Calculated properties

rev-vdW-DF2 predicts that tricarbonyl(2,3-dimethylbutadiene)ruthenium adsorbed on bare RuAl(110) (molecular adsorbate, areal density 1.00 nm⁻²) (remark: the same calculation in r2SCAN+rVV10 missed its lab check; at best metastable, as a reacted form is lower in r2SCAN+rVV10) has an adsorption energy (negative if bound) of -3.98 eV.

r2SCAN+rVV10//rev-vdW-DF2 predicts that cyclo[CH(SiH3)CHCHCHCH] adsorbed on Si-terminated PtSi(011) (axes b < a < c) (remark: the same calculation in rev-vdW-DF2 missed its lab check) has an adsorption energy E_ads (negative = bound) of -2.38 eV and a formation energy referenced to gas-phase SiH4, CH4 and H2 of 4.38 eV.

RPBE predicts that HCHO adsorbed on bare Ru(0001) (coverage 0.99 per nm², intact) (remark: the same calculation in r2SCAN+rVV10 missed its lab check) has an adsorption energy (negative if bound) of -0.63 eV.

r2SCAN+rVV10//rev-vdW-DF2 gives SiBr4 adsorbed on Si-terminated C54-TiSi2(111) (remark: the same calculation in rev-vdW-DF2 missed its lab check) an adsorption energy E_ads (negative = bound) of -0.48 eV and a formation energy referenced to gas-phase HBr, SiH4 and H2 of -3.62 eV.

r2SCAN+rVV10 predicts that Ga(NMe2)3 adsorbed on hydroxylated wurtzite ZnO(0001), with 5.6 bridging OH per nm² (molecular adsorbate, areal density 0.92 nm⁻²) (remark: not checked against measurements; the slab has an unscreened polarization field; counts from the monomer, though the vapour can be largely dimers; a bond of the surface opens) has an adsorption energy (negative if bound) of -3.71 eV.

r2SCAN+rVV10//rev-vdW-DF2 gives SiI3CH3 adsorbed on Si-terminated Mo3Si(110) (remark: the same calculation in rev-vdW-DF2 missed its lab check) an adsorption energy E_ads (negative = bound) of -2.09 eV and an E_form using CH4, SiH4, HI and H2 gases as references of -4.12 eV.

RPBE//rev-vdW-DF2 predicts that EtCpH adsorbed on Rh(111) (EtCpH: 1-ethylcyclopentadiene) (remark: the same calculation in rev-vdW-DF2 missed its lab check) has an adsorption energy E_ads (negative = bound) of -0.50 eV and a formation energy w.r.t. CH4(g) + H2(g) of 7.44 eV.

RPBE predicts that BH3 adsorbed on bare Cu(111) (coverage 1.14 per nm², intact) (remark: the same calculation in r2SCAN+rVV10 missed its lab check; counts from the monomer, though the vapour can be largely dimers) has an adsorption energy (negative if bound) of -0.99 eV.

RPBE-D3//r2SCAN+rVV10 gives SF6 on the bare p(2×2)-reconstructed Si(100) surface with buckled dimers (molecular adsorbate, areal density 0.85 nm⁻²) (remark: the same calculation in r2SCAN+rVV10 missed its lab check; at best metastable, as a reacted form is lower in r2SCAN+rVV10) an adsorption energy (negative if bound) of -0.19 eV.

r2SCAN+rVV10//rev-vdW-DF2 predicts that Al(Me-amd)I2 on Al3Sc(111) terminated by both Al and Sc (Me-amd: N,N'-dimethylacetamidinate) (remark: the same calculation in rev-vdW-DF2 missed its lab check; an adsorbate has partly split; some starts fell apart, so it may be short-lived) has an adsorption energy E_ads (negative = bound) of -2.07 eV and a formation energy E_f with respect to solid aluminum and gaseous CH4, NH3, HI and H2 of -0.45 eV.

RPBE-D3//r2SCAN+rVV10 gives acetylacetone (enol) adsorbed on 4H-SiC(0001), with one OH on each top Si atom (molecular adsorbate, areal density 1.02 nm⁻²) (remark: not checked against measurements; an idealized termination) an adsorption energy (negative if bound) of -0.52 eV.

r2SCAN+rVV10 predicts that Sn(NMe2)4 adsorbed on bare amorphous InGaZnO4 (coverage 0.86 per nm², intact) (remark: not checked against measurements; one small patch, and a learned potential made the glass) has an adsorption energy (negative if bound) of -4.03 eV.

rev-vdW-DF2 predicts that Mo(CO)6 adsorbed on the Mo(110) surface precovered with 4.6 × 10^14 O atoms/cm² (lateral cell area: 1.75 nm²) (remark: this method missed its lab check on clean surfaces) has an adsorption energy E_ads (negative = bound) of -4.20 eV and an adsorption energy penalty vs. the clean surface (positive = weaker binding) of 0.49 eV.

r2SCAN+rVV10 predicts that HNMe2 adsorbed on bare Si0.5Ge0.5(100), with buckled dimers (p(2×2)) (coverage 0.82 per nm², intact) (remark: this method missed its lab check; one random arrangement of the alloy) has an adsorption energy (negative if bound) of -1.99 eV.

HSE06-D3//r2SCAN+rVV10 predicts that HCOOH on an isolated monolayer of WSe2 (molecular adsorbate, areal density 0.66 nm⁻²) (remark: not checked against measurements) has an adsorption energy (negative if bound) of -0.30 eV.

ωB97M-V//r2SCAN+rVV10 gives adsorbed HF on Ge(111):H with every surface Ge site bearing one H (molecular adsorbate, areal density 0.80 nm⁻²) (remark: not checked against measurements) an adsorption energy (negative if bound) of -0.13 eV.

r2SCAN+rVV10 predicts that SiMe3Cl adsorbed on amorphous SiO2 with 4.1 OH per nm² (molecular adsorbate, areal density 0.69 nm⁻²) (remark: this method missed its lab check; one small patch, and a learned potential made the glass; the surface is metastable, as it has a lower form) has an adsorption energy (negative if bound) of -0.83 eV.

r2SCAN+rVV10 gives MeOH adsorbed on hydroxylated anatase TiO2(001), with 4.7 terminal OH per nm² (molecular adsorbate, areal density 0.78 nm⁻²) (remark: not checked against measurements; the real surface's reconstruction is left out) an adsorption energy (negative if bound) of -0.85 eV.

rev-vdW-DF2 predicts that MoOCl2 adsorbed on tetragonal MoSi2(110) with mixed Mo/Si termination (remark: this method missed its lab check) has an adsorption energy E_ads (negative = bound) of -4.58 eV and an E_f (vs. Mo(s), HCl(g), H2O(g), H2(g)) of -3.50 eV.

r2SCAN+rVV10//rev-vdW-DF2 predicts that TaCp(CO)4 adsorbed on Al-terminated Al3Ta(110) precovered with 17.2 Al per nm² (1.86 nm² cell) (remark: the same calculation in rev-vdW-DF2 missed its lab check on clean surfaces) has an adsorption energy E_ads (negative = bound) of -0.64 eV and an adsorption energy penalty vs. the clean surface (positive = weaker binding) of 0.29 eV.

r2SCAN+rVV10 gives Hf(OiPr)4 adsorbed on amorphous HfO2 with 6.7 OH per nm² (molecular adsorbate, areal density 0.42 nm⁻²) (remark: not checked against measurements; one small patch, and a learned potential made the glass; counts from the monomer, though the vapour can be largely dimers) an adsorption energy (negative if bound) of -3.41 eV.

r2SCAN+rVV10//rev-vdW-DF2 gives ZrCl3 adsorbed on Si-terminated ZrSi2(021) (axes c < a < b) (remark: the same calculation in rev-vdW-DF2 missed its lab check) an adsorption energy E_ads (negative = bound) of -3.46 eV and an energy of formation from Zr(s), HCl(g) and H2(g) of -6.49 eV.

RPBE-D3//r2SCAN+rVV10 gives MoCl5 adsorbed on diamond(100)-(2×1) with one H on each dimer atom (molecular adsorbate, areal density 0.99 nm⁻²) (remark: not checked against measurements; the gap nearly closes, so it's sensitive to the cell and method) an adsorption energy (negative if bound) of -0.73 eV.

rev-vdW-DF2 gives CH3CCH adsorbed at the (011) face of IrSi with Si termination (axis convention b < a < c) (remark: this method missed its lab check) an adsorption energy E_ads (negative = bound) of -2.16 eV and a formation energy w.r.t. CH4(g) + H2(g) of 2.68 eV.